{"formula": "Si(100)-(2×1), with one NH2 and one H on each dimer, and every NH2 on the same side of the row", "case": "band of the antisymmetric C-H stretch of CH3 bonded to Si (6 modes per cell) at the reacting site after the step N-H* + SiMe3(NMe2) → N-SiMe3* + HNMe2, 1.2 nm² cell", "xc": "PBEsol", "remark": "the product may have lower forms", "⟨d⟩ of the stretching bonds [angstrom]": 1.104}